Calculated properties

formula & system & method & remark & result \\
\hline
gaseous B2Br4 & name: diboron tetrabromide & r²SCAN-D4//ωB97X-D3(BJ) & this method's mean absolute error is over its lab check's limit & VIE 9.46 eV \\
gaseous SiCl2I & name: dichloroiodosilyl radical & ωB97M-V//ωB97X-D3(BJ) & not checked against measurements & VIE 8.58 eV; vertical electron affinity (VEA) 2.14 eV; adiabatic electron affinity E$_{ea}$ 3.17 eV; anion VDE 3.77 eV \\
gaseous NiH(acac) & name: (acetylacetonato)hydridonickel & r²SCAN-D4//ωB97X-D3(BJ) & not checked against measurements & VIE 8.42 eV; adiabatic IP 7.91 eV; vertical electron affinity (VEA) 0.87 eV; adiabatic electron affinity E$_{ea}$ 1.18 eV; anion VDE 1.59 eV \\
gaseous NbO2 & name: niobium dioxide & ωB97M-V//ωB97X-D3(BJ) & not checked against measurements & VIE 7.84 eV \\
gaseous SiH(NHtBu) & name: (tert-butylamido)hydridosilicon & B2GP-PLYP-D3(BJ)//ωB97X-D3(BJ) & not checked against measurements & VIE 8.24 eV; adiabatic IP 7.81 eV \\
gaseous Ge(SiCl3)Cl3 & name: trichloro(trichlorosilyl)germane & PBE0-D3(BJ)//ωB97X-D3(BJ) & - & VIE 10.42 eV \\
gaseous GaF(NH2) & name: amidofluorogallium & ωB97M-V//ωB97X-D3(BJ) & not checked against measurements & VIE 9.13 eV; adiabatic IP 7.84 eV; vertical electron affinity (VEA) 1.65 eV; adiabatic electron affinity E$_{ea}$ 2.12 eV; anion VDE 2.49 eV \\
gaseous MoCpH2 & name: (cyclopentadienyl)dihydridomolybdenum & CCSD(T)//ωB97X-D3(BJ) & not checked against measurements & VIE 7.81 eV; adiabatic ionization energy (AIE) including structural rearrangement of the cation 6.69 eV; vertical electron affinity (VEA) 0.85 eV; adiabatic electron affinity E$_{ea}$ 1.16 eV; anion VDE 1.31 eV \\
gaseous BF2Cl & name: chlorodifluoroborane & B2GP-PLYP-D3(BJ)//ωB97X-D3(BJ) & - & VIE 12.87 eV; adiabatic IP 12.43 eV \\
gaseous acac & name: the neutral radical of the acetylacetonato ligand & PBE0-D3(BJ)//ωB97X-D3(BJ) & not checked against measurements & VIE 9.45 eV; adiabatic ionization energy (AIE) including structural rearrangement of the cation 8.37 eV; vertical electron affinity (VEA) 2.43 eV; anion VDE 2.92 eV \\
gaseous Ni(EtCp)2 & name: bis(ethylcyclopentadienyl)nickel & B2GP-PLYP-D3(BJ)//ωB97X-D3(BJ) & spin-contaminated & VIE 6.62 eV \\
gaseous AcOMe & name: methyl acetate & CCSD(T)//ωB97X-D3(BJ) & - & VIE 10.59 eV; adiabatic IP 10.20 eV \\
gaseous SiH4 & name: silane & ωB97M-V//ωB97X-D3(BJ) & - & VIE 12.59 eV \\
gaseous GeMe(OMe) & name: methoxo(methyl)germanium & B2GP-PLYP-D3(BJ)//ωB97X-D3(BJ) & not checked against measurements & VIE 8.55 eV; adiabatic IP 8.17 eV; vertical electron affinity (VEA) 0.13 eV; adiabatic electron affinity E$_{ea}$ 0.33 eV; anion VDE 0.47 eV \\
gaseous CoHCl & name: chlorohydridocobalt & PBE0-D3(BJ)//ωB97X-D3(BJ) & not checked against measurements & VIE 10.58 eV; adiabatic ionization energy (AIE) including structural rearrangement of the cation 8.60 eV; vertical electron affinity (VEA) 1.94 eV; adiabatic electron affinity E$_{ea}$ 1.96 eV; anion VDE 1.99 eV \\
gaseous HfCl3(NHMe) & name: trichloro(methylamido)hafnium & PBE0-D3(BJ)//ωB97X-D3(BJ) & not checked against measurements & VIE 9.48 eV; adiabatic IP 8.91 eV; vertical electron affinity (VEA) 0.20 eV; adiabatic electron affinity E$_{ea}$ 0.60 eV; anion VDE 2.03 eV \\
gaseous VCl2 & name: vanadium dichloride & ωB97M-V//ωB97X-D3(BJ) & not checked against measurements & VIE 9.42 eV; adiabatic IP 9.15 eV; vertical electron affinity (VEA) 1.33 eV; adiabatic electron affinity E$_{ea}$ 1.56 eV; anion VDE 1.77 eV \\
gaseous Bi(OH) & name: hydroxobismuth & r²SCAN-D4//ωB97X-D3(BJ) & not checked against measurements & VIE 7.91 eV; adiabatic IP 7.89 eV; vertical electron affinity (VEA) 0.95 eV; adiabatic electron affinity E$_{ea}$ 1.10 eV; anion VDE 1.11 eV \\
gaseous TiF4(NHMe2) & name: (dimethylamine)tetrafluorotitanium & ωB97M-V//ωB97X-D3(BJ) & not checked against measurements & VIE 11.13 eV; ionization energy (adiabatic, cation in loosely held pieces) 8.81 eV; vertical electron affinity (VEA) 0.31 eV; adiabatic electron affinity E$_{ea}$ 1.25 eV; anion VDE 2.08 eV \\
gaseous SiMe(OH)3 & name: trihydroxy(methyl)silane & PBE0-D3(BJ)//ωB97X-D3(BJ) & not checked against measurements & VIE 10.85 eV; adiabatic IP 9.79 eV \\
gaseous Ru(chd)(CO)2 & name: dicarbonyl(1,3-cyclohexadiene)ruthenium & PBE0-D3(BJ)//ωB97X-D3(BJ) & not checked against measurements & VIE 7.88 eV; adiabatic IP 6.86 eV; vertical electron affinity (VEA) 0.92 eV; adiabatic electron affinity E$_{ea}$ 1.23 eV; anion VDE 1.45 eV \\
gaseous ZnF & name: zinc monofluoride & r²SCAN-D4//ωB97X-D3(BJ) & not checked against measurements & VIE 9.76 eV; adiabatic IP 9.66 eV; vertical electron affinity (VEA) 1.78 eV; adiabatic electron affinity E$_{ea}$ 1.88 eV; anion VDE 2.08 eV \\
gaseous AlCl(NEt2) & name: chloro(diethylamido)aluminium & B2GP-PLYP-D3(BJ)//ωB97X-D3(BJ) & not checked against measurements & VIE 7.74 eV; adiabatic IP 6.45 eV; vertical electron affinity (VEA) 1.05 eV; adiabatic electron affinity E$_{ea}$ 1.68 eV; anion VDE 2.11 eV \\
gaseous Ge(OMe)2 & name: dimethoxogermanium & CCSD(T)//ωB97X-D3(BJ) & not checked against measurements & VIE 9.80 eV; adiabatic ionization energy (AIE) including structural rearrangement of the cation 9.01 eV; adiabatic electron affinity E$_{ea}$ 0.21 eV; anion VDE 0.78 eV \\
gaseous OsS & name: osmium monosulfide & B2GP-PLYP-D3(BJ)//ωB97X-D3(BJ) & not checked against measurements & VIE 8.35 eV \\
gaseous NCl2 & name: nitrogen dichloride & PBE0-D3(BJ)//ωB97X-D3(BJ) & not checked against measurements & VIE 10.32 eV; adiabatic IP 10.10 eV; vertical electron affinity (VEA) 1.49 eV; adiabatic EA with the anion optimized to a complex of weakly interacting fragments 2.03 eV; vertical photodetachment energy of the anion (loosely associated fragments) 4.02 eV \\
gaseous VCl3(NMe2) & name: trichloro(dimethylamido)vanadium & PBE0-D3(BJ)//ωB97X-D3(BJ) & not checked against measurements & VIE 8.58 eV; vertical electron affinity (VEA) 2.30 eV; adiabatic electron affinity E$_{ea}$ 2.83 eV; anion VDE 3.23 eV \\
gaseous SiClBrI & name: bromochloroiodosilyl radical & r²SCAN-D4//ωB97X-D3(BJ) & not checked against measurements & VIE 8.57 eV; vertical electron affinity (VEA) 1.95 eV; adiabatic electron affinity E$_{ea}$ 2.91 eV; anion VDE 3.51 eV \\
gaseous MoCl4 & name: molybdenum tetrachloride & CCSD(T)//ωB97X-D3(BJ) & not checked against measurements & VIE 8.89 eV; adiabatic IP 8.79 eV; vertical electron affinity (VEA) 1.95 eV; adiabatic electron affinity E$_{ea}$ 2.83 eV; anion VDE 3.41 eV \\
gaseous GeMe3(SiMe3) & name: trimethyl(trimethylsilyl)germane & B2GP-PLYP-D3(BJ)//ωB97X-D3(BJ) & not checked against measurements & VIE 8.56 eV; adiabatic IP 7.70 eV \\
gaseous HfClBr2 & name: dibromochlorohafnium & PBE0-D3(BJ)//ωB97X-D3(BJ) & not checked against measurements & VIE 7.88 eV; adiabatic IP 7.61 eV; vertical electron affinity (VEA) 1.21 eV; adiabatic electron affinity E$_{ea}$ 1.22 eV; anion VDE 1.34 eV \\
gaseous SeCl(SH) & name: chloro(sulfanyl)selenium & B2GP-PLYP-D3(BJ)//ωB97X-D3(BJ) & not checked against measurements & VIE 9.27 eV; adiabatic IP 8.89 eV; vertical electron affinity (VEA) 0.41 eV; adiabatic electron affinity E$_{ea}$ 1.86 eV; anion VDE 3.29 eV \\